Computed values

C_Si–H complex near the interface between SiO2 and the polar faces of 4H-SiC, 3.8 Å into the 4H-SiC from interface 2, the C face, (000-1), of 4H-SiC against SiO2 by r²SCAN (remark: one site in one model; shallow levels aren't counted; the passivant doesn't stay bonded at the defect) → favored charge state with the Fermi energy at the 4H-SiC VBM 1 e, stable charge state for EF at the 4H-SiC conduction band minimum -1 e
C vacancy near the Al2O3/4H-SiC(0001) interface, 1.4 Å into the 4H-SiC from interface 1, the Si face, (0001), of 4H-SiC against Al2O3, at a site bonded to 4 Si by HSE06 (remark: one site in one model; shallow levels aren't counted; the defect moves or rebonds away from this site) → favored charge state with the Fermi energy at the 4H-SiC VBM 4 e, stable charge state for EF at the 4H-SiC conduction band minimum -2 e